Formula	Space group	Functional	Mixing energy relative to TaPt2Ni and VPt2Ni in the I-4m2 structure [meV atom⁻¹]
TaVPt4Ni2	C222	MACE-MPA-0 (machine-learned potential)	20.27